First-principles data

As measured, Fe3Si (Fm-3m) has an ordered moment of 2.23 μB (DO3, for Fe, D site, 8 nearest Fe neighbours, neutron diffraction). With mBEEF, we obtain for Fe<sub>3</sub>Si (space group Fm-3m) a density of states N(E) averaged over approximately E<sub>F</sub> ± 0.4 eV of 0.790 states/eV per atom, a spin polarization ratio near the Fermi energy of -33.04 % and a highest spin moment of any atom of 2.550 Bohr magnetons.

With DFT-LDA, we obtain for the (110) surface of Ir4Co (space group I4/m) (4.2 Å film) a density of states N(E) averaged over approximately E<sub>F</sub> ± 0.2 eV of 1.863 states/eV per atom, a spin polarization ratio near the Fermi energy of -11.45 % and a highest spin moment of any atom of 0.915 Bohr magnetons.

With HSE, we obtain for Ni<sub>2</sub>AgZnF<sub>8</sub> (space group Cmmm) (remark: not the ground state) a density of states N(E) averaged over approximately E<sub>F</sub> ± 0.4 eV of 0.000 states/eV per atom and a highest spin moment of any atom of 1.782 Bohr magnetons.

With DFT-LDA, we obtain for the (110) facet of YTaIr<sub>2</sub>Sb<sub>2</sub> (space group Pmn2<sub>1</sub>) (12.0 Å film) (remark: doubtful: the gap is so narrow that the bands may be crossed or inverted) a calculated band gap of 0.10 eV.

Calculations on the (10-10) facet of Hf<sub>3</sub>Ir<sub>2</sub>RhAl<sub>3</sub> (space group P-62m) (18.6 Å film) with GGA-PBEsol yield an E<sub>vac</sub> − E<sub>F</sub> of 4.22 eV.

With HSE, we obtain for the (10-10) facet of MgLaZn (space group P-62m) (6.4 Å film) a calculated band gap of 0.00 eV.

With AM05, we obtain for a neutral Ge vacancy (site 3 of 3) in SrNiGe2 (space group P2/m) (32-atom cell) a density of states N(E) averaged over approximately E<sub>F</sub> ± 0.4 eV of 0.536 states/eV per atom.

With HSE, we obtain for the (110) surface of FePt4Zn (space group P4/mmm) (3.9 Å film) an E<sub>vac</sub> − E<sub>F</sub> of 5.17 eV.

With GGA-PBEsol, we obtain for the (001) facet of ullmannite (NiSbS) (8.8 Å film) an E<sub>vac</sub> − E<sub>F</sub> of 4.61 eV.

Calculations on ZrNbN<sub>2</sub> (space group P6<sub>3</sub>mc) with PET-OMAD-S (machine-learned potential) yield a Voigt–Reuss–Hill shear modulus of 134.1 GPa, a Young's modulus (Voigt–Reuss–Hill average) of 345.6 GPa, a C<sub>11</sub> of 410.6 GPa, a C<sub>12</sub> of 150.0 GPa, a C<sub>13</sub> of 226.7 GPa and a C<sub>33</sub> of 450.0 GPa.

With PBEsol+DMFT, we obtain for substitutional Cu on the Mn site in BaMnFeAs<sub>2</sub> (space group I-4m2) (1 in 5) a largest local d moment surviving at long times in the paramagnet of 3.452 Bohr magnetons and a maximum equal-time d-shell moment of 3.639 Bohr magnetons.

With r²SCAN, we obtain for Cs2ThH2S4 (space group P-1) an E<sub>f</sub> of -1.41 eV atom⁻¹.

With HSE, we obtain for Cu<sub>7</sub>Al<sub>3</sub> (space group C2/m) a density of states N(E) averaged over approximately E<sub>F</sub> ± 0.2 eV of 0.209 states/eV per atom.

Calculations on substitutional Ta on the Mg site in NiAs-type MgTe (space group P6<sub>3</sub>/mmc) (1 in 36) with r²SCAN yield a total magnetization of the cell of 3 Bohr magnetons and a highest spin moment of any atom of 1.963 Bohr magnetons.

Calculations on substitutional W on the Zr site in MgSc<sub>2</sub>Zr (space group P4/mmm) (1 in 8) with GGA-PBEsol yield a density of states N(E) averaged over approximately E<sub>F</sub> ± 0.4 eV of 1.077 states/eV per atom.

Calculations on the (100) surface of LaPtAuAl2 (space group P4/nmm) (8.7 Å film) with HSE yield an E<sub>vac</sub> − E<sub>F</sub> of 3.87 eV.

Calculations on HfW<sub>2</sub>MoSi<sub>7</sub>As (space group Cmmm) (far pair) with HSE yield a density of states N(E) averaged over approximately E<sub>F</sub> ± 0.4 eV of 0.219 states/eV per atom.

With GGA-PBEsol, we obtain for the (010) facet of BeZnS<sub>2</sub> (space group Pmc2<sub>1</sub>) (18.8 Å film) an ionization potential of 6.00 eV.

With DFT-LDA, we obtain for the (100) surface of Nb4Au (space group C2/m) (6.7 Å film) a density of states N(E) averaged over approximately E<sub>F</sub> ± 0.2 eV of 1.533 states/eV per atom.

Calculations on the (010) facet of Cd<sub>4</sub>S<sub>3</sub>Te (space group Cm) (6.4 Å film) with HSE yield a γ<sub>surf</sub> of 0.30 J/m².

Calculations on an isolated sheet of HfVS<sub>2</sub>Se<sub>2</sub> with GGA-PBEsol (remark: doubtful) yield an E<sub>vac</sub> − E<sub>F</sub> of 5.56 eV.

Calculations on RhCuAl (space group Fmmm) with vdW-DF yield a density of states N(E) averaged over approximately E<sub>F</sub> ± 0.4 eV of 0.380 states/eV per atom.

Calculations on substitutional Cd on the Au site in LaAuCu<sub>4</sub> (space group F-43m) (1 in 4) with r²SCAN yield a substitutional energy of 0.50 eV.

With AM05, we obtain for a neutral Cu-on-In antisite in La<sub>3</sub>Pd<sub>2</sub>CuIn<sub>3</sub> (space group P31m) (27-atom cell) a density of states N(E) averaged over approximately E<sub>F</sub> ± 0.4 eV of 0.627 states/eV per atom.

Calculations on an isolated sheet of ReSeTe (space group P-1) (1 layer) with r2SCAN+D3(BJ) yield an ionization potential of 5.03 eV.

Calculations on a neutral Sn vacancy (next to 2 Si and 2 Sn) in Sn3Ge8Si (space group Pmm2) (24-atom cell) with GGA-PBEsol yield a density of states N(E) averaged over approximately E<sub>F</sub> ± 0.4 eV of 0.253 states/eV per atom.

With GGA-PBEsol, we obtain for substitutional Zr on the Hf site in HfVCo<sub>4</sub> (space group F-43m) (1 in 4) a density of states N(E) averaged over approximately E<sub>F</sub> ± 0.4 eV of 1.621 states/eV per atom, a spin polarization ratio near the Fermi energy of -11.44 % and a highest spin moment of any atom of 0.430 Bohr magnetons.

Calculations on substitutional Pt on the Ni site in Ni<sub>2</sub>In<sub>3</sub> (space group P-3m1) (1 in 12) with r²SCAN yield a cell parameter a of 4.396 angstrom, a unit cell dimension c of 5.328 angstrom, an average of the 11 shortest interatomic distances from the doping site of 2.819 angstrom and a change in average atomic volume of 1.346 %.

Calculations on the (110) facet of Rb<sub>2</sub>VF<sub>2</sub>Cl<sub>4</sub> (space group C2/m) (22.4 Å film) with GGA-PBEsol yield a net spin moment of 0.11 μ_B/atom.

With HSE, we obtain for Sc<sub>2</sub>SnGeSb<sub>2</sub>Te<sub>8</sub> (space group Pm) (remark: doubtful: it includes the strain energy of another functional's geometry) an energy of mixing ΔE<sub>mix</sub> (reference states: ScSnSbTe<sub>4</sub> and ScGeSbTe<sub>4</sub>, both in space group R3m) of 2.893 meV per atom.

With rigid-ion Morse (force field), we obtain for BaSr<sub>3</sub>Sn<sub>2</sub>O<sub>8</sub> (space group Amm2) a Voigt–Reuss–Hill shear modulus of 54.15 GPa, a Young's modulus (Voigt–Reuss–Hill average) of 139.1 GPa, a largest normal-mode wavenumber at the simulation cell's Brillouin-zone center of 853.1 1/cm, a Hill-averaged Poisson ratio of 0.284, a speed of sound (longitudinal, polycrystalline) of 5.514 km/s and a S-wave velocity of the polycrystalline material of 3.028 km/s.

Calculations on a neutral Ta vacancy (site 1 of 3) in Ta<sub>7</sub>Nb<sub>9</sub> (space group Pm-3m) (32-atom cell) with r²SCAN yield a density of states N(E) averaged over approximately E<sub>F</sub> ± 0.4 eV of 1.156 states/eV per atom.